Crystal; Functional; Remark; Silicon-fluorine distance in the activated complex (bond being broken) [Å]; Magnitude of the imaginary frequency at the transition state in the rigid-slab approximation [cm-1]; net charge on the adsorbate at the saddle point (Bader partitioning) [e]; ΔZPE‡ (forward) [eV]
the reaction SiF4* → SiF3* + F* on Ru/Si-terminated CsCl-type RuSi(110); rev-vdW-DF2; DFT didn't follow the whole path; 2.13; 120; -0.63; -0.05